Simulation summary

## m-HfO2, rhenium atom occupying a hafnium lattice site, total magnetic moment 1 μB for q = +2 and 2 μB for q = +1
HISS results
mass-weighted displacement ΔQ between the charge states (+2/+1): 2.07 amu^½ Å
largest displacement of an atom between the charge states (+2/+1): 0.10 Å